At the RPBE//rev-vdW-DF2 level, H loss from Si$_3$H$_8$* to give SiH$_3$SiHSiH$_3$* and H* on the Si-terminated (111) facet of NiSi$_2$ already carrying 15.6 Ni adatoms per nm² (simulation cell of 1.15 nm² in the surface plane) (remark: an adsorbate has partly split; it may split as it lands; the barrier may be far too high, as the path may not begin at the reactant's lowest pose) shows a transition-state energy relative to the adsorbed reactant of 0.45 eV.
According to r2SCAN with semicore states, an O atom (bonded to 4 Zn at 1.92 to 2.02 Å) in amorphous indium-zinc oxide (1:2 In:Zn) (defect-free quenched configuration #6) (remark: such values missed their lab check; a learned potential made the glass) has a ¹⁷O C_Q of -3.81 MHz.
According to LAK with a full core hole on r2SCAN geometries, an O atom (of a hydroxyl; neighbours Zn at 2.05 Å (which has 5 O), In at 2.16 Å (6 O), In at 2.63 Å (6 O); H at 0.975 Å; 0.97 Å from the defect) at interstitial H (charge +1; as a hydroxyl; nearest metals Zn at 2.4 Å, Ga at 2.5 Å, In at 2.6 Å, In at 2.9 Å and Ga at 3.0 Å) in amorphous In-Ga-Zn oxide (In:Ga:Zn = 3:2:1) (1 eV broadening, energy scale calibrated to ZnO's measured peak) (remark: not checked against measurements; a learned potential made the glass) has an O K-edge absorption intensity at the top of peak 1 of 2 (as a cross section) of 1.05 Mb and an absolute height of the 2nd of 2 peaks in the oxygen K-edge absorption spectrum of 1.32 Mb.
According to LAK on r2SCAN geometries, a Zn atom (bonded to 4 O at 1.93 to 2.05 Å) in amorphous In-Zn oxide (In:Zn = 1:5) (defect-free, quenched sample 5) (remark: such values missed their lab check; a learned potential made the glass) has a ⁶⁷Zn quadrupolar coupling constant C_Q of 13.3 MHz.
At the ωB97M-V//r2SCAN+rVV10 level, WF$_6$ adsorbed on hydroxylated monoclinic ZrO$_2$(001) with 7.5 × 10¹⁴ bridging OH per cm² (coverage 0.93 per nm², reacted: split into WOF5 (with O from the surface, on Zr) and F (on Zr), 1 W-F bond opened) (remark: not checked against measurements; other products may be lower) shows a reactive chemisorption energy, gas-phase reference (negative = exothermic) of -2.05 eV.
At the r2SCAN + T-matrix and Boltzmann transport level, a substitutional Nb atom (NbGe) in germanium (charge 0, spin moment 1 μ$_B$, Nb off-site after relaxation, vacancy–interstitial-like geometry) (remark: this method missed its lab check; leaves out scattering by the defect's spin or reorientation; rough, as its electronic state depends on the k-points) shows a defect density required to reduce the lattice thermal conductivity by 10% at 300 K of 4.9e+18 per cm³ and a defect density required to reduce the lattice thermal conductivity by 50% at 300 K of 7.4e+19 per cm³.
According to rev-vdW-DF2, Al(CH$_3$CH(CH$_2$)CH$_3$)2Cl adsorbed on the Al-terminated Ni$_2$Al$_3$(10$\bar{1}$1) surface (remark: this method missed its lab check on binding energies) has a harmonic ΔG$_{ads}$ at 200 °C, 10 Pa of -0.59 eV, a harmonic ΔG$_{ads}$ at 300 °C, 10 Pa of -0.30 eV and a harmonic ΔG$_{ads}$ at 400 °C, 10 Pa of -0.01 eV.
According to transition-state theory on HSE06-D3(BJ)//r2SCAN+rVV10, the reaction AlMe2* → AlMe* + Me* (further dissociation; following AlMe3 → AlMe2* + Me*; the grafted Al is bonded to two O of the surface) on bare monoclinic HfO2(-111) (1.31 nm² cell) (remark: not checked against measurements) has a base-10 logarithm of the rate constant in s⁻¹ for crossing the activation barrier at 100 °C of 0.3, a base-10 logarithm of the rate constant in s⁻¹ for crossing the activation barrier at 200 °C of 2.9, a base-10 logarithm of the rate constant in s⁻¹ for crossing the activation barrier at 300 °C of 4.5 and a base-10 logarithm of the rate constant in s⁻¹ for crossing the activation barrier at 400 °C of 5.7.